Calculated properties

Within TASK, an N vacancy near the interface of SiO2 on Si3N4 (1.1 Å into the amorphous SiO2 from interface 1, at a site bonded to 3 Si) (remark: one site in one model; shallow levels aren't counted; the defect moves or rebonds away from this site; probably a metastable form) is found to have an equilibrium trap charge state with E_F at E_v of a-Si3N4 of 1 e and a stable charge state at the CBM of amorphous Si3N4 of -1 e.